DFT results

Compound	Symmetry	Method	Result
Ba2C2Ni	P-3m1	DFT-HSE06	size of the largest magnetic moment inside any barium atomic sphere 0.12 Bohr magnetons
CeKRhS3	P21/m	DFT-HSE06	size of the largest magnetic moment inside any cerium atomic sphere 0.73 Bohr magnetons; size of the largest magnetic moment inside any rhodium atomic sphere 0.54 Bohr magnetons; size of the largest magnetic moment inside any sulfur atomic sphere 0.11 Bohr magnetons
Fe2Si3	P-4c2	DFT-HSE06	size of the largest magnetic moment inside any iron atomic sphere 1.68 Bohr magnetons
FeIrO6Rb	C2	DFT-HSE06	size of the largest magnetic moment inside any iron atomic sphere 3.22 Bohr magnetons; size of the largest magnetic moment inside any iridium atomic sphere 0.67 Bohr magnetons; size of the largest magnetic moment inside any oxygen atomic sphere 0.11 Bohr magnetons